First-principles data

PBEsol ΔSCF on r²SCAN+rVV10 geometries predicts that an Al atom (in C4H10AlO; bonded to O and C, and to 2 O of the surface) of the adsorbed product of the step O-H* + AlMe2(OiPr) → O-AlMe(OiPr)* + CH4 on dimerized Ge(100) (2×1) fully covered by OH/H pairs, one per dimer, with the OH groups in line along one side of the row (coverage 0.78 per nm²) (remark: its lab check passed, but had no case like this; its calibration, in a metal, may not carry over; the product may have lower forms) has a BE(Al 2p3/2) relative to E_vac of the surface prior to adsorption (single-line experimental calibration) of 77.71 eV.
HSE06 ΔSCF on r²SCAN+rVV10 geometries predicts that a surface Al atom (bonded to 3 N, and to Xe of the adsorbate; 0.1 Å below the adsorbate-free surface's top heavy atom) beside reacted XeF2 (split into Xe (on Al) and 2 × F (on Al)) on clean AlN(10-10) slab (coverage 1.08 per nm²) (remark: its lab check passed, but had no case like this; its calibration, in a metal, may not carry over; other products may be lower) has a BE(Al 2p3/2) relative to E_vac of the surface prior to adsorption (single-line experimental calibration) of 78.16 eV.
HSE06 ΔSCF on r²SCAN+rVV10 geometries predicts that a surface Al atom (bonded to 3 O, H and Cl; 1.9 Å below the adsorbate-free surface's top heavy atom) beside the adsorbed product of the step O-H* + SiH2(NEt2)2 → O-SiH2(NEt2)* + HNEt2 on chlorinated α-Al2O3(0001), with 5.1 terminal Cl and 5.1 bridging OH per nm² (coverage 0.73 per nm²) (remark: its lab check passed, but had no case like this; its calibration, in a metal, may not carry over; the product may have lower forms) has a BE(Al 2p3/2) relative to E_vac of the surface prior to adsorption (single-line experimental calibration) of 81.44 eV.
PBEsol ΔSCF on r²SCAN+rVV10 geometries predicts that a surface Al atom (bonded to 8 Al, and to Pt of the adsorbate; level with the adsorbate-free surface's top heavy atom) beside reacted Pt(MeCp)Me3 (split into C3H9Pt (on Al) and C6H7 (on Al)) on adsorbate-free Al (111) facet (coverage 0.91 per nm²) (remark: its lab check passed, but had no case like this; other products may be lower) has an Al 2p3/2 core-level binding energy relative to EF (calibrated against one experimental peak) of 72.86 eV and a XPS chemical shift of Al 2p3/2 from the substrate component of 0.22 eV.
HSE06 ΔSCF on r²SCAN+rVV10 geometries predicts that an Al atom (in AlCl2; bonded to 2 Cl, and to 2 O of the surface) of reacted AlCl3 (split into AlCl2 (on Hf and O) and Cl (on Hf)) on clean (001) face of HfO₂ in the monoclinic phase (coverage 0.95 per nm²) (remark: its lab check passed, but had no case like this; the surface is metastable, as it has a lower form; its calibration, in a metal, may not carry over; other products may be lower) has a BE(Al 2p3/2) relative to E_vac of the surface prior to adsorption (single-line experimental calibration) of 79.41 eV.
r²SCAN ΔSCF on r²SCAN+rVV10 geometries gives an Al atom (bonded to O and 2 C, and to N of the surface) of intact adsorbed AlMe2(OiPr) on clean (0001) surface of β-Si₃N₄ (coverage 0.67 per nm²) (remark: its lab check passed, but had no case like this; the surface is metastable, as it has a lower form; its calibration, in a metal, may not carry over; at best metastable, as a reacted form is lower) a BE(Al 2p3/2) relative to E_vac of the surface prior to adsorption (single-line experimental calibration) of 80.86 eV.